Calculated properties

1. intermetallic CaY2Zn3 in P4/mmm: r²SCAN R(450 nm) 49 %, R(550 nm) 46 %, R(633 nm) 53 %, R(650 nm) 54 %
2. cesium sodium aluminum bromide (CsNaAl2Br8) in R-3: HSE06 calculated band gap Eg 5.7 eV
3. lanthanum iron boride (LaFe2B6) in Immm: r²SCAN Fermi-level density of states 0.29 per eV per atom
4. strontium palladium platinum boride (SrPdPt3B) in P6/mmm: r²SCAN G 59.7 GPa, Young's modulus 159 GPa, ν 0.33, volumetric mass density 13.1 g/cm3, bulk modulus under hydrostatic loading 158 GPa, AU 0.23